Calculated properties

ScTa3C3 (space group Cmcm) was studied in DFT (PBEsol), where its total magnetic moment per atom equals 0.0 μB per atom.

Within r²SCAN+U, Sr7CrTa4V4O24 (space group Pc) is found to have a total magnetic moment per atom of 0.0 μB per atom.

Within DFT (PBEsol), Cs2RbCuWTeS4 (space group P21/m) is found to have a total magnetic moment per atom of 0.0 μB per atom.

Within HSE06 hybrid DFT, LaLu3Pa4O16 (space group P-4m2) is found to have a total magnetic moment per atom of 0.0 μB per atom.

TlCo3S5 (space group P21/m) was studied in r²SCAN+rVV10, where its total magnetic moment per atom equals 0.0 μB per atom.

Within HSE06 hybrid DFT, zinc aluminum telluride (space group I-4) is found to have a total magnetic moment per atom of 0.0 μB per atom.

Within r2SCAN meta-GGA, KRh3O6 (space group Cmcm) (remark: the magnetic order is undecided) is found to have a total magnetic moment per atom of 0.1 μB per atom.

Ba2SnS4 (space group P21/c) was studied in r²SCAN+rVV10, where its total magnetic moment per atom equals 0.0 μB per atom.

Within r²SCAN+rVV10, CsTi15B24Sb6 (space group P-31m) is found to have a total magnetic moment per atom of 0.0 μB per atom.

Within HSEsol, Cs2YSb4O12F (space group R-3) is found to have a total magnetic moment per atom of 0.0 μB per atom.

Within r²SCAN+rVV10, Pd6Ge2Bi (space group P-62c) is found to have a total magnetic moment per atom of 0.0 μB per atom.

La3Rh2O7 (space group Cmc21) was studied in r2SCAN meta-GGA (remark: the magnetic order is undecided), where its total magnetic moment per atom equals 0.1 μB per atom.

Within r2SCAN meta-GGA, 2H-AuAlO2 (space group P63/mmc) is found to have a total magnetic moment per atom of 0.0 μB per atom.

Within r²SCAN+rVV10, LiIrIn2 (space group Fm-3m) is found to have a total magnetic moment per atom of 0.0 μB per atom.

Al2P2SeS7 (space group P-4) was studied in HSE06+D3, where its total magnetic moment per atom equals 0.0 μB per atom.

Within r2SCAN meta-GGA, Au5Zn (space group C2/m) is found to have a total magnetic moment per atom of 0.0 μB per atom.

SrLaMgPN4 (space group I-4) was studied in HSE06 hybrid DFT, where its total magnetic moment per atom equals 0.0 μB per atom.

Within DFT (PBEsol), Ni2GaSi (space group P21/m) is found to have a total magnetic moment per atom of 0.0 μB per atom.

Within r2SCAN meta-GGA, La15TcO15Se4S8F (space group Pm) (remark: the magnetic order is undecided) is found to have a total magnetic moment per atom of 0.1 μB per atom.

BeV2Si21O48 (space group C2) was studied in r²SCAN+rVV10, where its total magnetic moment per atom equals 0.0 μB per atom.

Within r2SCAN meta-GGA, ScGa3Al2 (space group P-4m2) is found to have a total magnetic moment per atom of 0.0 μB per atom.

BaPb2As2 (space group R-3m) was studied in rev-vdW-DF2, where its total magnetic moment per atom equals 0.0 μB per atom.

Within r²SCAN+rVV10, Mg3Zn11O14 (space group Cm) is found to have a total magnetic moment per atom of 0.0 μB per atom.

Within r2SCAN meta-GGA, Ag3Po2 (space group Immm) is found to have a total magnetic moment per atom of 0.0 μB per atom.

Ti2Fe2NiSi (space group Cmcm) was studied in r2SCAN meta-GGA, where its total magnetic moment per atom equals 0.3 μB per atom.

K2MgO2 (space group Ibam) was studied in HSE06 hybrid DFT, where its total magnetic moment per atom equals 0.0 μB per atom.

Sc4Rh3Sn (space group P4/mmm) was studied in r2SCAN meta-GGA, where its total magnetic moment per atom equals 0.0 μB per atom.

RhCuGa2 (space group Fm-3m) was studied in r2SCAN meta-GGA, where its total magnetic moment per atom equals 0.0 μB per atom.

ScMo3 (space group Fm-3m) was studied in r2SCAN meta-GGA, where its total magnetic moment per atom equals 0.0 μB per atom.

Within optB86b-vdW, bismuthyl nitrate (space group Pcca) is found to have a total magnetic moment per atom of 0.0 μB per atom.

Within r2SCAN meta-GGA, NaBa2La2Zn12 (space group I4/mmm) is found to have a total magnetic moment per atom of 0.0 μB per atom.

Within r2SCAN meta-GGA, K2ZnH4 (space group Pnma) is found to have a total magnetic moment per atom of 0.0 μB per atom.